First-principles data

Formula	Symmetry	System	Theory	Remark	Computed band gap [eV]
Sr4IrPd	C2/c	(001) surface, 6.4 Å film	DFT-HSE06	-	0.00
PtS2Se2Sn	C2/m	ultrathin sheet, 1 layer	r2SCAN+D3(BJ)	-	1.10
CGe3	R-3m	-	DFT-HSE06	-	0.00
Au3LaSr	Cmcm	(010) face, 14.3 Å film	DFT-PBEsol	-	0.00
orthorhombic zinc tin nitride	Pna2_1	-	GLLB-SC	-	0.90
ReSeTe	F-43m	-	HISS+SOC	-	0.53
PdZn5	Cmmm	-	DFT-HSE06	-	0.00
CuNiSr2	-	(10-10) thin film, about 7 Å thick (on the ordered crystal's own axes), with Ag for the outermost Cu	DFT-HSE06	-	0.00
Li3PSe4	I-42m	-	M06-SX	-	3.29
Ag5Pd3Al	Imm2	-	MGGAC	-	0.00
AgIn3La2	P3m1	(11-20) face, 9.8 Å film	r2SCAN+SOC	-	0.00
C4HfTa2W	Cm	-	DFT-HSE06	-	0.00
CuMnSrTe3	P2_1/m	-	HISS	-	0.00
CdHg4SSe4	Imm2	(010) face, 8.6 Å film	DFT (LDA)	-	0.89
BaPt3	R-3m	(11-20) face, 4.5 Å film	HSEsol+SOC	doubtful	0.36
BiP2S2Sb	P1	-	HSE06+D3	-	1.40